[r2SCAN+rVV10] trigonal Pt4 S7 Se3 Zr1 (P3m1, trigonal), +1.6% biaxial strain in the (0001) plane, other dimensions held: mean NN distance = 2.470 Å, shortest S–neighbor distance in the first coordination shell = 2.419 Å, longest S bond length in the first coordination shell = 2.560 Å
[r2SCAN+D3(BJ)] triclinic C10H8Cl2AgI2N2 (P-1, triclinic), -3.6% biaxial strain in the (001) plane, other dimensions held: mean NN distance = 1.363 Å, shortest Cl–neighbor distance in the first coordination shell = 2.486 Å, longest Cl bond length in the first coordination shell = 2.618 Å